At the DD-PBE0 on HSE06 geometries level, the Cd_{Ga}–Si_{Ga} center in GaN (charge +1, spin 1/2, about C1 symmetry, nucleus: Cd with 4 N at 2.13 to 2.27 Å, part of the defect, 2.27 Å from the atom with the most spin) (remark: the isotropic part lacks core polarization) shows an isotropic ¹¹¹Cd hyperfine coupling a of 394 MHz and an axial ¹¹¹Cd hyperfine coupling b (A∥ = a + 2b) of -45.2 MHz.

At the DD-PBE0 on HSE06 geometries level, Cd on Al's site in wurtzite AlN (P63mc) (charge +1, spin 1, about C1 symmetry, nucleus: Cd with 4 N at 2.08 to 2.23 Å, part of the defect, 2.2 Å from the atom with the most spin) (remark: the isotropic part lacks core polarization) shows an isotropic ¹¹¹Cd hyperfine coupling a of 516 MHz and an axial ¹¹¹Cd hyperfine coupling b (A∥ = a + 2b) of 25.9 MHz.